Calculated properties

formula  system  theory  remark  initial-state Bader charge of Al (no core hole) [e]  Bader charge of Al with the core hole (hole charge included) [e]
amorphous Al2O3 surface at a coverage of 7.2 F atoms per nm²  surface Al atom (bonded to F and 4 O, and to O of the adsorbate; 1.8 Å below the adsorbate-free surface's top heavy atom) beside intact adsorbed MeOH, coverage 0.90 per nm²  r2SCAN on r2SCAN+rVV10 geometries  one small patch, and a learned potential made the glass; the surface is metastable, as it has a lower form  2.53  2.99